Simulation summary

| Compound | Space group | Case | Theory | Remark | ⟨d⟩ from the Cu site to its 4 NNs [Å] |
|---|---|---|---|---|---|
| ordered Mg0.75Cd0.25CuO2 | Pm, No. 6 | - | GGA-PBEsol | - | 1.952 |
| CuSbS2 | C2/m, No. 12 | - | GGA-PBE | - | 2.490 |
| Cu3GeO4 | C2/m, No. 12 | - | rev-vdW-DF2 | - | 1.940 |
| CuBO2 | P2_1/c, No. 14 | - | GGA-PBEsol | - | 2.103 |
| ordered CuCd0.5Zn0.5O2 | Cm, No. 8 | - | GGA-PBE | - | 2.002 |
| CuGaSTe | Pm, No. 6 | - | GGA-PBE | - | 2.571 |
| MgCu3O4 | Cm | - | GGA-PBE | - | 1.975 |
| infinite-layer CaCuO2 | - | at the lattice parameters of CaFeO2 | GGA-PBEsol | doubtful | 1.894 |
| NaCuI2O6 | Pc, No. 7 | - | GGA-PBEsol | - | 2.145 |